Computed values

formula & symmetry & method & result \\
\hline
CaCuIn$_{5}$ & P4/mmm, tetragonal & optPBE-vdW & formation energy -0.18 eV atom⁻¹ \\
Ga$_{2}$Al$_{3}$Se$_{8}$ & C2/m, monoclinic & PBEsol & volume 21.6 Å3/atom \\